{"compound": "HfZrO₄", "space_group": "#7", "system": "vacancy on the oxygen sublattice, an ordered alloy, in its lowest form at each charge", "method": "HSE06", "remark": "the supercell may bias an open shell's anisotropy; not checked against measurements", "lowest principal value of the elastic dipole (positive if it expands the crystal) (charge +1, Fermi level at the valence band top) [eV]": -4.4, "middle principal value of the elastic dipole (positive if it expands the crystal) (charge +1, Fermi level at the valence band top) [eV]": -1.1, "highest principal value of the elastic dipole (positive if it expands the crystal) (charge +1, Fermi level at the valence band top) [eV]": 1.2}
{"compound": "ruthenium at the Σ19 (116)[11̄0] symmetric tilt boundary of body-centered cubic Mo", "system": "one solute atom per 0.61 nm²", "method": "RPBE", "remark": "only its sign in r2SCAN was checked against measurements", "Rice-Wang change in the work of separation per solute atom (negative if embrittling) (solute at its most stable site on either fracture surface) [eV]": -0.04}
{"compound": "amorphous Ga₂O₃ (a-Ga₂O₃)", "system": "O atom (bonded to 3 Ga; 2.70 Å from the defect) at an O vacancy holding one H (charge -1; as H on metal; the missing O was bonded to 3 Ga; nearest metals Ga at 1.1 Å, Ga at 1.6 Å, Ga at 2.5 Å, Ga at 3.1 Å and Ga at 3.4 Å)", "method": "HSE06 on r²SCAN geometries", "remark": "such values missed their lab check; a learned potential made the glass; metals trap two of the electrons, and in HSE06 such forms are almost never as stable as charge +1", "quadrupole coupling C_Q of ¹⁷O [MHz]": 5.95}
{"compound": "wet-chemical scission of the zirconium silicate model compound Zr(OH)₃–OSi(OH)₃ at its Zr–O bond by aqueous H₂O₂ along a pathway that conserves the O–O bond", "system": "3 further explicit waters, etchant at 1 mol/L, a path on which the metal first binds the new group", "method": "LC-ωPBE-D3(BJ)/SMD//B3LYP-D4", "remark": "this method missed its lab check; the change with temperature is unreliable; the metal has fewer neighbors than in many solids, so may react far more easily than its film; the metal may hold too few waters; ωB97M-V's barriers on metals are below measured ones; forms with a further bridge, which can be much lower, were left out", "log10 of the Eyring rate per bond in s⁻¹ (80 °C, 1 mol/L of etchant)": 6.4}
{"compound": "bare RuAl(110)", "system": "C atom (bonded to 2 H and 2 C; one of 2 alike) of intact adsorbed BuSH, coverage 1.00 per nm²", "method": "PBEsol ΔSCF on r²SCAN+rVV10 geometries", "remark": "its lab check passed, but had no case like this; at best metastable, as a reacted form is lower; the hole is probably overscreened in this small cell; a charge-transfer final state, so the main line may lie higher", "core-level C 1s binding energy (from the Fermi level, calibrated to one measured line) [eV]": 285.39}
{"compound": "amorphous InGaZnO₄ (a-InGaZnO₄)", "system": "Ga atom (bonded to 4 O; 3.75 Å from the defect) at an O vacancy holding one H (charge -1; as H on metal; the missing O was bonded to 2 Ga and 1 Zn; nearest metals Ga at 1.6 Å, Zn at 1.6 Å, Ga at 1.9 Å, Zn at 3.6 Å and Ga at 3.8 Å)", "method": "LAK on r²SCAN geometries", "remark": "such values missed their lab check; a learned potential made the glass; metals trap two of the electrons, and in HSE06 such forms are almost never as stable as charge +1; includes a lasting rearrangement of the glass", "quadrupole coupling C_Q of ⁷¹Ga [MHz]": 11.4}
{"compound": "baddeleyite (ZrO₂)", "system": "interstitial hydrogen, charge 0, spin 1/2, about C1 symmetry, nucleus: O with 4 Zr at 2.15 to 2.29 Å, 2.15 Å from the atom with the most spin", "method": "DD-PBE0 on HSE06 geometries", "remark": "this charge is never the stable one", "isotropic ¹⁷O hyperfine coupling a [MHz]": 0.68, "axial ¹⁷O hyperfine coupling b (A∥ = a + 2b) [MHz]": -6.47, "net spin on the atom (in its Voronoi cell) [electrons]": 0.074}
{"compound": "bixbyite In₂O₃", "system": "pair made of a nitrogen substitutional on oxygen and a nitrogen substitutional on oxygen, charge +1, spin 1/2, about C2 symmetry, nucleus: O with 4 In at 2.16 to 2.22 Å, 3.44 Å from the atom with the most spin, mean of 2 alike", "method": "r²SCAN on HSE06 geometries", "remark": "in a test radical the isotropic part was over 25% off the all-electron value", "isotropic ¹⁷O hyperfine coupling a [MHz]": 2.40, "axial ¹⁷O hyperfine coupling b (A∥ = a + 2b) [MHz]": 0.56}
{"compound": "amorphous mixed oxide of indium, gallium and zinc in the atomic proportions 3:1:1", "system": "Zn atom (bonded to 5 O; 3.36 Å from the defect) at an O vacancy holding one H (charge +1; as H on metal; the missing O was bonded to 2 In and 1 Zn; nearest metals In at 1.8 Å, Zn at 1.9 Å, In at 2.1 Å, In at 3.3 Å and Zn at 3.4 Å)", "method": "r²SCAN", "remark": "such values missed their lab check; a learned potential made the glass; includes a lasting rearrangement of the glass", "quadrupole coupling C_Q of ⁶⁷Zn [MHz]": -13.6, "field-gradient asymmetry η": 0.55}
{"compound": "amorphous mixed oxide of indium, gallium and zinc in the atomic proportions 3:1:2", "system": "O atom (neighbours Ga at 1.91 Å (which has 4 O), Zn at 2.00 Å (4 O), Zn at 2.07 Å (4 O), In at 2.27 Å (5 O)), defect-free, quenched sample 3, rearranged to a lower form, 1 eV broadening, energy scale calibrated to ZnO's measured peak", "method": "r²SCAN with half a core hole", "remark": "such values missed their lab check; a learned potential made the glass", "onset of the O K-edge absorption (where the cross-section reaches 0.25 Mb) [eV]": 532.17, "centroid of the O K-edge absorption (over 528 to 548 eV) [eV]": 538.53, "peak energy of the O K-edge absorption (1st of 2 peaks) [eV]": 534.3, "peak energy of the O K-edge absorption (2nd of 2 peaks) [eV]": 537.0}
{"compound": "Si", "system": "pair made of boron at a substitutional site and gold at a substitutional site, charge 0, Cs but nearly C3v symmetry, local vibrational mode: the 2nd highest of 2", "method": "r²SCAN", "remark": "the ground state's spin is unsure; a nearby empty level may soften the modes too much; another spin is lower in r2SCAN", "isotope shift of the harmonic wavenumber (¹⁰B in place of ¹¹B at the defect's B) [cm-1]": 22.6, "isotope shift of the harmonic wavenumber (³⁰Si in place of ²⁸Si at a Si 2.06 Å from the defect's B) [cm-1]": -2.6}
{"compound": "Pca2₁ HfO₂:N (6.25% anion-site substitution, 3.12% of O sites vacant for charge compensation)", "system": "stress-free, Hf32O58N4 cell, uniform polarization reversal with oxygen crossing the cation planes, through Pbcm", "method": "LDA", "remark": "the same calculation in r2SCAN+rVV10 missed its lab check; real films switch at far lower fields", "intrinsic coercive field from the path's steepest slope (forward) [MV/cm]": 24.0, "intrinsic coercive field from the path's steepest slope (backward) [MV/cm]": 20.9}
{"compound": "amorphous HfO₂ with 6.7 OH/nm²", "system": "reaction O-H* + Hf(OtBu)4 → O-Hf(OtBu)3* + tBuOH (Hf(OtBu)4 = tetrakis(tert-butoxo)hafnium) at a full inhibitor layer of acetylacetone (enol) (bound by Hacac + OH* → C5H7O2* + H2O; 3.3 per nm²), 1.19 nm² cell, gas at 10 Pa", "method": "transition-state theory on HSE06-D3(BJ)//r²SCAN+rVV10", "remark": "not checked against measurements; crowded by its periodic images; from a constrained structure, not a true saddle; one patch of a glass that a learned potential made; the final products' energy is unknown; with estimated vibrations", "log10 of the net rate per site in s⁻¹, ignoring competing reactions (150 °C)": -46.6, "log10 of the net rate per site in s⁻¹, ignoring competing reactions (250 °C)": -39.3, "log10 of the net rate per site in s⁻¹, ignoring competing reactions (350 °C)": -34.3}
{"compound": "CH₂C* dissociation into CH₂* and C* on the N/Ti-terminated TiN(100) surface", "method": "RPBE//rev-vdW-DF2", "remark": "the surface itself rearranges; only an estimate, as no saddle converged; the top lies below the separated reactants or products", "activation barrier from the adsorbed reactant [eV]": 1.62}
{"compound": "acac adlayer on Al/Sc-terminated Al₃Sc(111)", "system": "2.03 nm² cell, acac: acetylacetonate", "method": "rev-vdW-DF2", "remark": "not checked against measurements; the surface itself rearranges; at best metastable in rev-vdW-DF2; may be far too high, as forms that rebuild the surface were set aside", "mean formation energy per adsorbate (4.4 per nm², against CH4(g), H2O(g) and H2(g)) [eV]": 4.23}
{"compound": "reaction CH₂C(O)CHC(CH₂)O* + O* → CH₂C(O)CHC(CH)O* + OH* on the Ru(101̄1) surface", "method": "RPBE//rev-vdW-DF2", "remark": "not checked against measurements", "reaction energy (each species adsorbed separately) [eV]": 0.94}